Computed values

GGA-PBE gives a (001) slab of TiSe (#62) (t$_{film}$ = 12.3 Å) an electron work function of 4.0 eV. r²SCAN gives a neutral Ti-on-Zr antisite in ZrTiN2 (P4/mmm) (32-atom cell, from the pure elements) (remark: doubtful: it includes the strain energy of another functional's geometry) an E$_{form}$ of 0.1 eV. HSE06@PBE predicts that Li$_2$TaNbO$_6$ (#146) has a computed largest energy gap near the Fermi level of 5.554 eV and a computed HOMO-LUMO gap of 5.554 eV. GGA-PBEsol gives a (0001) slab of Nb$_2$Mn (#164) (t$_{film}$ = 14.2 Å) (remark: doubtful) an electron work function of 3.1 eV. GGA-PBEsol gives a (110) slab of Ti$_2$SnN$_3$Br (#123) (t$_{film}$ = 4.3 Å) a specific surface energy of 0.0 J m-2. GGA-PBEsol gives a slab model of the (010) surface of MgZnO$_2$ (film thickness ca. 11 Å, Miller–Bravais indices {10-10} in the hexagonal parent, Cd substitution at the outermost Mg positions) an ionisation energy of 5.1 eV. GGA-PBEsol predicts that MoP (#156) ((0001) biaxial strain, ε$_∥$ = +1.2%) has a cell parameter a of 3.248 Å and a unit-cell parameter c of 3.149 Å. PBE+D3(BJ) predicts that a neutral native Te interstitial in trigonal Te (27-atom supercell) has a maximum change in position of a host atom of 0.862 Å. GGA-PBE gives a (11$\bar{2}$0) slab of NbSiC$_2$ (#160) (t$_{film}$ = 9.6 Å) an electron work function of 3.9 eV. GGA-PBEsol gives Pd4Si3Ge (Pm) a volume per atom of 15 A^3/atom. GGA-PBE predicts that the (11-20) surface of CoAg (P-6m2) (8.1 Å film) has a density of states within about 0.2 eV of the Fermi energy of 1.124 states/eV per atom, a spin polarisation near the Fermi level of -66.37 % and a maximum atom-resolved spin moment of 1.875 Bohr magnetons. r²SCAN gives the (100) surface of Cu3Al4 (C2/m) (8.8 Å film) an electron work function of 4.4 eV.